First-principles data

compound; system; theory; remark; result
α-cristobalite SiO2(101) surface with a single-silanol density of 4.9 nm⁻²; reaction Ru(tmm)(CO)3 → Ru(tmm)(CO)2* + CO (Ru(tmm)(CO)3 = tricarbonyl(trimethylenemethane)ruthenium), 1.63 nm² slab cell, gas phase at 10 Pa; transition-state theory on HSE06-D3(BJ)//r²SCAN+rVV10; "r2SCAN+rVV10 missed its lab check on sticking probabilities; a lower path may exist"; "Arrhenius activation energy of the reaction from the adsorbed state (250 °C) 1.71 eV; log10 of the rate constant of the reaction from the adsorbed state in s⁻¹ (250 °C) -3.7; log10 of the reverse rate constant in s⁻¹ (250 °C) 9.6; log10 of the reaction probability per collision (250 °C) -15.2"
clean Co(0001) surface; "reaction CoCp(CO)2 → Co(C5H5)(CO)* + CO* (CoCp(CO)2 = dicarbonyl(cyclopentadienyl)cobalt) at a full inhibitor layer of aniline (bound by aniline → C6H6N* + ½ H2; 2.0 per nm²), 1.47 nm² slab cell, gas phase at 10 Pa"; transition-state theory on r²SCAN+rVV10; "not checked against measurements; from a constrained structure, not a true saddle; the inhibitors move aside, over an unknown barrier; the top may be a constrained point on the way into the layer; with estimated vibrations"; "Arrhenius activation energy of the reaction from the adsorbed state (250 °C) 0.37 eV; log10 of the prefactor of the reaction from the adsorbed state in s⁻¹ (250 °C) 12.1; log10 of the rate constant of the reaction from the adsorbed state in s⁻¹ (250 °C) 8.4; log10 of the reverse rate constant in s⁻¹ (250 °C) -7.1; log10 of the reaction probability per collision (250 °C) -2.2"
Si0.5Ge0.5(100) terminated with OH on the Si atom and H on the Ge atom of every dimer, on alternate sides of the row; "reaction O-[C3H9Si]* + Hf(NMe2)4 → O-Hf(NMe2)3* + [C3H9Si]NMe2 (Hf(NMe2)4 = tetrakis(dimethylamido)hafnium) at a full inhibitor layer of (dimethylamino)trimethylsilane (bound by SiMe3(NMe2) + H* → SiC3H9* + C2H7N; 3.3 per nm²), 1.22 nm² slab cell, gas phase at 10 Pa"; transition-state theory on rev-vdW-DF2//r²SCAN+rVV10; "not checked against measurements; from a constrained structure, not a true saddle; one random arrangement of the alloy; with estimated vibrations"; "Arrhenius activation energy of the reaction from the adsorbed state (250 °C) 3.40 eV; log10 of the rate constant of the reaction from the adsorbed state in s⁻¹ (250 °C) -24.0; log10 of the reaction probability per collision (250 °C) -39.2"
clean Ru(0001) surface; "reaction Ru(EtCp)2 → C14H17Ru* + H* (by C-H scission; Ru(EtCp)2 = bis(ethylcyclopentadienyl)ruthenium) at a full inhibitor layer of benzoic acid (bound by PhCOOH → C7H5O2* + ½ H2; 1.9 per nm²), less one molecule per cell,, 1.57 nm² slab cell, gas phase at 10 Pa"; transition-state theory on r²SCAN+rVV10; "not checked against measurements; an unconfirmed saddle; the inhibitors move aside, over an unknown barrier; with estimated vibrations"; "Arrhenius activation energy of the reaction from the adsorbed state (250 °C) 0.93 eV; log10 of the prefactor of the reaction from the adsorbed state in s⁻¹ (250 °C) 13.1; log10 of the rate constant of the reaction from the adsorbed state in s⁻¹ (250 °C) 4.2; log10 of the reaction probability per collision (250 °C) 0.0"
amorphous WO3 with 4.1 OH per nm² (a model of tungsten's native oxide); "reaction O-H* + HfCl4 → O-HfCl3* + HCl at a full inhibitor layer of 3-hexyne (bound by hexyne + H* → C6H11*; 2.7 per nm²), 1.46 nm² cell, gas at 10 Pa"; transition-state theory on r²SCAN+rVV10; "not checked against measurements; from a constrained structure, not a true saddle; one patch of a glass that a learned potential made; the products lie above the transition state; with estimated vibrations"; "Arrhenius activation energy of the reaction from the adsorbed state (250 °C) 1.11 eV; log10 of the prefactor of the reaction from the adsorbed state in s⁻¹ (250 °C) 13.1; log10 of the rate constant of the reaction from the adsorbed state in s⁻¹ (250 °C) 2.4; log10 of the reaction probability per collision (250 °C) -9.5"
clean TiN(100) surface; "reaction Ru(tmm)(CO)3 → Ru(tmm)(CO)2* + CO* (Ru(tmm)(CO)3 = tricarbonyl(trimethylenemethane)ruthenium) at a full inhibitor layer of 2,2,6,6-tetramethyl-3,5-heptanedione (enol) (bound by Hthd → C11H19O2* + ½ H2; 1.7 per nm²), 1.78 nm² slab cell, gas phase at 10 Pa"; transition-state theory on r²SCAN+rVV10; "not checked against measurements; from a constrained structure, not a true saddle; with estimated vibrations"; "Arrhenius activation energy of the reaction from the adsorbed state (250 °C) 0.71 eV; log10 of the prefactor of the reaction from the adsorbed state in s⁻¹ (250 °C) 11.3; log10 of the rate constant of the reaction from the adsorbed state in s⁻¹ (250 °C) 4.4; log10 of the reverse rate constant in s⁻¹ (250 °C) 7.8; log10 of the forward rate per site in s⁻¹, ignoring the reverse reaction (250 °C) -5.1"
NH2/H-terminated Si(100)-(2×1) (one of each per dimer, all NH2 on the same side of the dimer row); reaction N-H* + Hf(NEtMe)4 → N-Hf(NEtMe)3* + HNEtMe (Hf(NEtMe)4 = tetrakis(ethylmethylamido)hafnium), 1.18 nm² slab cell, gas phase at 10 Pa; transition-state theory on ωB97M-V//r²SCAN+rVV10; "r2SCAN+rVV10 missed its lab check on sticking probabilities; crowded by its periodic images"; "Arrhenius activation energy of the reaction from the adsorbed state (250 °C) 0.31 eV; log10 of the rate constant of the reaction from the adsorbed state in s⁻¹ (250 °C) 9.2; log10 of the reverse rate constant in s⁻¹ (250 °C) 7.3; log10 of the reaction probability per collision (250 °C) -2.2"
clean Cu(110) surface; "reaction Ru(EtCp)2 → C14H17Ru* + H* (by C-H scission; Ru(EtCp)2 = bis(ethylcyclopentadienyl)ruthenium) at a full inhibitor layer of (dimethylamino)trimethylsilane (bound by SiMe3(NMe2) → SiC5H14N* + ½ H2; 1.9 per nm²), less one molecule per cell,, 1.08 nm² slab cell, gas phase at 10 Pa"; transition-state theory on rev-vdW-DF2//r²SCAN+rVV10; "not checked against measurements; with estimated vibrations"; "Arrhenius activation energy of the reaction from the adsorbed state (250 °C) 1.22 eV; log10 of the rate constant of the reaction from the adsorbed state in s⁻¹ (250 °C) 1.3; log10 of the reverse rate constant in s⁻¹ (250 °C) 3.5; log10 of the reaction probability per collision (250 °C) -5.2"